Calculated properties

Q: What does DLPNO-CCSD(T)/CBS//B3LYP-D4 plus ωB97M-V/SMD solvation give for the aqueous cleavage of the In-As bond of In(OH)2(H2O)-AsH2 (a cluster model of InAs) by HCl (3 further explicit waters, etchant at 1 mol/L, its parts already together, a path on which the metal first binds the new group) (remark: this method missed its lab check; the change with temperature is unreliable; the metal has fewer neighbors than in many solids, so may react far more easily than its film; the metal may hold too few waters; ωB97M-V's barriers on metals are below measured ones)?
A: The log10 of the Eyring rate per bond in s⁻¹ (80 °C, 1 mol/L of preassociated etchant) is -3.3.

Task: estimate the r2SCAN+rVV10 result for the etch step (*Si)SiF3 → *SiF + SiF2(g) (SiF2 leaving; once the site has reacted with 2 F2; Ge in place of one of the site's Si neighbours) on Si(100)-(2×1), with one F on each dimer atom (1.18 nm² cell).
Answer: zero-point correction to the activation barrier -0.05 eV and zero-point correction to the reaction energy (to the separated products) -0.09 eV

Q: What does r2SCAN+rVV10 give for Ag2 cluster on freestanding monolayer MoS<sub>2</sub> with one in 16 top S atoms missing (lowest total energy among the structures sampled, no cluster-surface reaction) (remark: this method missed its lab check; each separated part has a vacancy of its own; a much lower form may have been missed; the flat form isn't level)?
A: The binding energy per atom against isolated adatoms (positive if bound) is -0.70 eV and the energy to detach one atom as an isolated adatom is -1.40 eV.

Q: What does harmonic transition-state theory on r2SCAN+rVV10//rev-vdW-DF2 give for scission of surface-bound Si(CH<sub>3</sub>)<sub>2</sub>(CHCH<sub>2</sub>) into surface-bound Si(CH<sub>3</sub>)(CHCH<sub>2</sub>) and CH<sub>3</sub> on the Al termination of θ-CuAl<sub>2</sub>(001) (remark: the same calculation in rev-vdW-DF2 missed its lab check on barriers)?
A: The log10 of the forward rate constant in s⁻¹ (200 °C) is 0.1, the log10 of the forward rate constant in s⁻¹ (300 °C) is 2.3, the log10 of the forward rate constant in s⁻¹ (400 °C) is 3.9 and the log10 of the backward rate constant in s⁻¹ (300 °C, per site at unit coverages) is 2.6.

Task: estimate the HSE06 on r2SCAN+rVV10 geometries result for Al-doped m-HfO<sub>2</sub> (P21/c), 6.25 cat% Al, with 1.56% compensating O vacancies (epitaxially strained to the (001) plane of the polar phase at -2% biaxial strain, in its own lowest-energy orientation, single Hf<sub>30</sub>Al<sub>2</sub>O<sub>63</sub> SQS) (remark: not checked against measurements).
Answer: energy relative to the polar Pca21 film -52.4 meV per formula unit

Q: What does CCSD(T)//ωB97X-D3(BJ) give for the gas-phase dissociative electron attachment e⁻ + InMe(OH2) → InMe⁻ + H2O (remark: not checked against measurements)?
A: The thermochemical threshold energy at 0 K is 0.06 eV.

Task: estimate the DFT-r2SCAN result for a free-standing 1.24 nm thick (100) film of CoSi2 (Fm-3m) (9 atomic layers, both faces Si-terminated, with 7.1 N atoms/nm² adsorbed in an ordered layer on the top face, 300 K, current along [011]) (remark: not checked against measurements).
Answer: ballistic conductance per width 8.88 G₀/nm, ballistic conductance per cross-sectional area 0.555 ×10¹⁵ S/m², ratio to the bulk's ballistic conductance per area 0.694, ratio to the bulk's conductivity (at the same constant relaxation time) 0.613 and ratio to the clean film's ballistic conductance (along the same crystal direction) 0.666

Q: What does HSE06 (relaxed in HSE06) give for a single N-for-O substitution in an amorphous InGaZnO<sub>4</sub> model obtained by cooling at 270 K ps⁻¹ (oxygen site, original nearest neighbors: Ga 1.82 Å, In 2.14 Å, In 2.32 Å) (remark: a learned potential made the glass; not checked against measurements, and a related check on crystals missed; one site in one model)?
A: The reaction energy of filling the O vacancy (negative if favourable) (from ½N2, charge 0 when empty and -1 when filled, Fermi level at the conduction band minimum) is 0.45 eV and the reaction energy of filling the O vacancy (negative if favourable) (from ½N2, charge +2 when empty and -1 when filled, Fermi level at the conduction band minimum) is 0.51 eV.

Task: estimate the r2SCAN + Kubo-Greenwood on PBEsol geometries result for Si randomly substituted for Zr in ZrSi<sub>2</sub> (Cmcm) (9% of Zr sites, equivalent to 2.9 per 100 total lattice sites, no thermal vibrations, isotropic average) (remark: not checked against measurements; many defects may have changed form on relaxing).
Answer: residual resistivity 104 μΩ cm and residual resistivity per defect concentration 35 μΩ cm per % of sites

Q: What does B2GP-PLYP-D3(BJ)//ωB97X-D3(BJ) give for the gas-phase dissociation MoO2Me → Mo(O)Me + O (remark: not checked against measurements)?
A: The bond dissociation energy at 0 K is 6.79 eV.

Task: estimate the transition-state theory on rev-vdW-DF2//r2SCAN+rVV10 (no better than guessing on published processes) result for the initial uptake of MoOCl4 after the inhibitor butanal (100 Pa; a layer with a one-molecule gap in each cell wherever it stays) on bare W(110) as against amorphous SiO<sub>2</sub> with 4.1 × 10¹⁴ OH/cm² (precursor partial pressure 10 Pa) (remark: this method missed its lab check on sticking probabilities; first steps on ideal surfaces, not a film's selectivity; one patch of a glass that a learned potential made; the slab has a lower form; this approach missed its lab check on selectivity; uptake on W(110) may be too high).
Answer: log10 of the uptake rate on W(110) over that on SiO2 (250 °C) 2.3, log10 of the uptake rate on W(110) over that on SiO2 (400 °C) 2.9 and log10 of the uptake rate on W(110) over that on SiO2 (550 °C) 3.2

Q: What does r2SCAN ΔSCF on HSE06 geometries give for an O atom (bonded to 2 Si at 1.60 to 1.62 Å with an angle of 143°; 3.8 Å from the defect's centre; 0.1 Å into the Si from the interface) at N on Si's site with added H (charge 0; 3.5 Å into the Si from the interface) in a stack of (001)Si/SiO<sub>2</sub> structure (remark: atoms' shifts narrowly missed their lab check; one small model of the interface)?
A: The core-level O 1s binding-energy shift (relative to the same atom without the defect) is -0.04 eV.

Task: estimate the CCSD(T)//PBE0-D3(BJ) result for the gas-phase reaction Nb(tBu)Cl4 → NbCl4 + tBu (remark: not checked against measurements).
Answer: bond dissociation enthalpy at 298 K 133.8 kJ/mol

Q: What does optB88-vdW//r2SCAN+rVV10 give for HfCl4 adsorbed on a full inhibitor layer of aniline (bound by aniline + OH* → C6H6N* + H2O; 4.5 per nm²), less one molecule per cell, on a-Al<sub>2</sub>O<sub>3</sub> (7.2 OH/nm²) (1.11 nm² of surface per supercell) (remark: not checked against measurements; one patch of a glass that a learned potential made; the slab has a lower form)?
A: The molecular adsorption energy (negative if bound) is -1.36 eV.

Task: estimate the r2SCAN + dilute-defect thermodynamics result for interstitial Hf in HfSi2 (Cmcm) (in an open site, not as a dumbbell, lowest such form found) (remark: not checked against measurements).
Answer: effective (Arrhenius) formation energy at 300 °C (stoichiometric crystal) 6.37 eV, effective (Arrhenius) formation energy at 300 °C (0.2 at.% excess Hf) 5.11 eV and effective (Arrhenius) formation energy at 300 °C (0.2 at.% excess Si) 7.00 eV

Task: estimate the ωB97X-D3(BJ) result for gaseous SiClI2⁻ (singlet, anion of: chlorodiiodosilyl radical).
Answer: harmonic wavenumber (mode 1 of 6 in ascending order) 72 cm-1, harmonic wavenumber (mode 2 of 6 in ascending order) 107 cm-1, harmonic wavenumber (mode 3 of 6 in ascending order) 142 cm-1, harmonic wavenumber (mode 4 of 6 in ascending order) 299 cm-1, harmonic wavenumber (mode 5 of 6 in ascending order) 315 cm-1 and harmonic wavenumber (mode 6 of 6 in ascending order) 432 cm-1